{"formula": "monoclinic hafnium oxide", "sg": "P2₁/c, #14", "case": "Fe at an interstitial site", "xc": "DD-RSH-CAM", "remark": "a lower state may be missing; this method missed its lab check on levels", "zero-phonon line energy E_ZPL for capture of a hole by the defect with charge +1 [eV]": 4.90, "structural relaxation energy after a defect of charge +1 captures a hole [eV]": 0.94, "average vibrational quantum for hole capture by a center of charge +1 [meV]": 63, "lower limit of the Huang-Rhys parameter for hole capture at q = +1": 15.0, "classical NMP hole-capture barrier (initial charge state +1) [eV]": 4.15, "emission peak energy for radiative hole capture in charge state +1 [eV]": 3.96}
{"formula": "2H-WS2", "sg": "P63/mmc", "case": "Ir on W's site", "xc": "hybrid DFT (HSE06)", "no-phonon line energy for electron trapping by the defect in charge state 0 [eV]": 0.87, "reorganisation energy λ for electron capture by a centre of charge 0 [eV]": 0.16, "avg. phonon energy (e⁻ capture at q = 0) [meV]": 19, "lower-bound Huang-Rhys factor for capture of an electron by the defect with charge 0": 8.1, "classical electron capture barrier ΔE_b (initial charge 0) [eV]": 0.81, "PL peak position for radiative electron capture by the 0 charge state [eV]": 0.71}